Ba7Zn2Bi (P1) was studied in r²SCAN, where its net magnetization equals 0.00 μ_B/atom.

Hf3Sn7O20 (P2/m) was studied in HSE, where its net magnetization equals 0.00 μ_B/atom.

Within HSEsol, Zn2Te3O8 (C2/c) is found to have a net magnetization of 0.00 μ_B/atom.

Na20Ag3CuGe8Se28 (P2) was studied in HSEsol, where its net magnetization equals 0.00 μ_B/atom.

wülfingite (zinc(II) hydroxide) was studied in r2SCAN+rVV10, where its net magnetization equals 0.00 μ_B/atom.

Within r2SCAN+rVV10, Ta2PdTe4 (P-3m1) is found to have a net magnetization of 0.00 μ_B/atom.

Within r2SCAN+rVV10, Pb7Hf3O20 (Cmmm) is found to have a net magnetization of 0.00 μ_B/atom.

NiBe (nickel beryllide) (Pm-3m) was studied in r²SCAN, where its net magnetization equals 0.00 μ_B/atom.

Within r²SCAN, Mg3Hg(SO4)4 (P-4m2) is found to have a net magnetization of 0.00 μ_B/atom.

RaHgTe2 (I4/mcm) was studied in r2SCAN+rVV10, where its net magnetization equals 0.00 μ_B/atom.

Within r²SCAN, Na7Bi3Nb4O21 (R3) is found to have a net magnetization of 0.00 μ_B/atom.

Within r²SCAN, DyCu4Al8 (I4/mmm) (remark: 4f moments left out) is found to have a net magnetization of 0.00 μ_B/atom.